Simulation summary

Formula & Symmetry & System & Theory & Cleaving energy [J m⁻²] \\
\hline
SSb$_2$SeTe & C2/m & two-dimensional crystal, 1 ML & rVV10 & 0.39 \\
Sn$_2$HfSe$_6$ & P$\bar{3}$1m & two-dimensional crystal, thickness 1 layer & SevenNet-l3i5+D3(BJ) (machine-learned potential) & 0.36 \\
GeI$_2$ & R$\bar{3}$m & two-dimensional crystal, 3 layers thick & rVV10 & 0.30 \\
GaNi$_3$Te$_2$ & P6$_3$/mmc & two-dimensional crystal, 2 layers thick & rVV10 & 0.57 \\
ReMo$_3$WS$_{10}$ & Cm & two-dimensional crystal, thickness 1 layer & r²SCAN+D3(BJ)-ATM & 0.32 \\
SnVHf$_2$S$_8$ & P2/m & two-dimensional crystal, 2 layers thick & r²SCAN+D3(BJ) & 0.34 \\
Al$_2$Mg$_2$S$_3$Te$_2$ & P$\bar{3}$m1 & two-dimensional crystal, thickness 1 layer & HSE06+D3 & 0.19 \\
ZnSnS$_2$ & Cm & two-dimensional crystal, 3 layers thick & rVV10 & 0.52 \\